| Formula | Functional | Remark | Result |
|---|---|---|---|
| film of Si<sub>2</sub>N<sub>2</sub>O(010) on MoSe<sub>2</sub>(0001) | r²SCAN+rVV10 | - | work of interfacial separation 0.28 J/m²; shortest interatomic distance across the interface 3.12 Å; dipole-induced potential shift at the interface 0.22 eV |
| film of Bi<sub>4</sub>Se<sub>3</sub>(0001) on ScAl<sub>3</sub>N<sub>4</sub>(010) [wurtzite (11-20)] | r²SCAN+rVV10 | this method failed a lab check: work of separation | work of interfacial separation 0.66 J/m² |
| film of MnTe(10-12) on AsS<sub>2</sub>(100) | r²SCAN+rVV10 | - | work of interfacial separation 0.62 J/m²; shortest interatomic distance across the interface 2.44 Å; dipole-induced potential shift at the interface -0.09 eV |
| Ag(111)/Ta-terminated TaN(0001) (ε-TaN structure) | r²SCAN+rVV10 | - | work of separation (WoS) 3.57 J/m²; metal–substrate work of adhesion W<sub>a</sub> (not exceeding 2σ_metal) 2.48 J/m²; contact angle 0 degrees; separation between the metal and substrate slabs 2.24 Å |
| film of TiAl<sub>3</sub>(112) on GdAlO<sub>3</sub>(001) | r²SCAN+rVV10 | this method failed a lab check: work of separation | work of interfacial separation 1.54 J/m² |
| film of Zr<sub>2</sub>Ni(101) on 4H SiC(11-20) | r²SCAN+rVV10 | this method failed a lab check: work of separation | work of interfacial separation 3.63 J/m² |
| Cu(001)/MoSi<sub>2</sub>(110) (molybdenum disilicide type) | r²SCAN+rVV10 | - | work of separation (WoS) 3.24 J/m²; metal–substrate work of adhesion W<sub>a</sub> (not exceeding 2σ_metal) 3.24 J/m²; contact angle 53 degrees; separation between the metal and substrate slabs 2.00 Å |
| P42/mnm MgF2(100) on P-1 Mg2V2O7(001) | r²SCAN+rVV10 | - | work of interfacial separation 0.78 J/m²; shortest interatomic distance across the interface 1.90 Å; dipole-induced potential shift at the interface 0.60 eV |